Within DFT (LDA), the (001) surface of K2NiF4-type Ca2SiO4 [I4/mmm] (11.6 Å film) is found to have an ionization potential of 4.4 eV.
Within DFT-r2SCAN, Al2AuBaGe [I4mm, No. 107] is found to have a density of states within about 0.2 eV of the Fermi energy of 0.276 states/eV per atom.
In2ZnSeS3 [Cm, No. 8] was studied in PET-OMat-S (machine-learned potential), where its average volume per atom equals 26 Å³ per atom.
Within DFT-r2SCAN, the (10-10) surface of BaPt2CuGa4 [R-3m] (3.7 Å film) is found to have a density of states within about 0.2 eV of the Fermi energy of 0.525 states/eV per atom.
Within HSE03, Pd3Au4FeMn [Cm, No. 8] is found to have a calculated band gap of 0.0 eV.
Within PET-MAD-S 1.6 (machine-learned potential), substitutional Ga on the Zn site in AlZnMg6 [C2/m, No. 12] (1 in 4) is found to have a substitution energy of -0.1 eV.
Within DFT-PBEsol, Pd8Si [I4/mmm] is found to have a formation energy per atom of -0.2 eV per atom.
Within DFT-HSE06, Mg3ZnMo4O16 [C2] is found to have an average volume per atom of 11 Å³ per atom.
A (110) slab of GaIn2Sc2N5 [C2/m, No. 12] (12.1 Å film) was studied in AM05, where its ionization potential equals 3.9 eV.
Within GAM, a (001) slab of AlIrMo [Imma, No. 74] (11.2 Å film) is found to have a density of states within about 0.2 eV of the Fermi energy of 0.632 states/eV per atom.
Within DFT-PBEsol, a (11-20) slab of Cd4S3Te [R3m, No. 160] (10.6 Å film) is found to have an ionization potential of 5.4 eV.
A (001) film of FeCoNi (about 11 Å thick (on the ordered crystal's own axes), with Al for the outermost Fe) was studied in DFT-PBEsol, where its average nearest-neighbor distance ⟨d_NN⟩ equals 2.397 Å, its thickness between the outermost atoms equals 9.926 Å and its shortest interatomic distance between a substituted site and the remainder of the film equals 2.419 Å.